Computed values

Calculations on AsSe2 (space group P21) with r²SCAN+rVV10 yield a magnetic moment of 0.00 μB/atom. Calculations on MgTi3N4 (space group Cmmm, orthorhombic) with r²SCAN+DMFT at 600 K with a fixed double counting, paramagnetic yield a paramagnet's gap by DMFT of 0.0 eV, a mass enhancement by DMFT of 1.20, an electronic heat capacity coefficient γ by DMFT, per formula unit of 6.4 mJ/(mol K²), a largest instantaneous local moment along one axis by DMFT of 1.41 μB and a paramagnet's largest lasting local moment along one axis by DMFT of 0.10 μB. Calculations on ThMg2(331) surface (space group Fd-3m, cubic) with r²SCAN yield a surface energy of 1.12 J/m2. With r²SCAN+U, we obtain for LiNi2O4 (space group P4332, cubic) a shear modulus of 72.4 GPa and a Young's modulus of 187 GPa. Calculations on CsK2Au3Sb2 (space group R-3m, rhombohedral) with AFQMC on cohesion (against r²SCAN+rVV10) yield a correction by AFQMC to the cohesive energy of -0.16 eV per atom. With r²SCAN, we obtain for Th2Al3Si (space group Pmm2, orthorhombic) a density of 7.03 g/cm³, an energy above competing phases of 6 meV/atom, a cohesive energy of 5.10 eV/atom and a states at Fermi level of 0.68 per eV per atom. With r²SCAN, we obtain for NaHgAsO4 (space group Cmcm, orthorhombic) a magnetic moment of 0.00 μB/atom. Calculations on Ta2Si (space group I4/mcm, tetragonal) with r²SCAN yield a formation energy of -0.61 eV/atom. When it is measured, the formation enthalpy is -30.7 kcal/mol (tetragonal). With r²SCAN, we obtain for NbMoO4 (space group Cmmm, orthorhombic) a bulk modulus of 222 GPa. With PBEsol, we obtain for chalcopyrite CuBSe2 (space group I-42d, tetragonal) a density of 5.83 g/cm³ and an energy above competing phases of 32 meV/atom. Calculations on the (10-11) surface of Cs3NbCl8 (space group P63mc) with r²SCAN+rVV10 (remark: perhaps lowered by a distortion) yield a surface energy of 0.24 J/m2. Calculations on the (101) surface of NaPb2S3 (space group Immm) with r²SCAN yield a work function of 5.07 eV.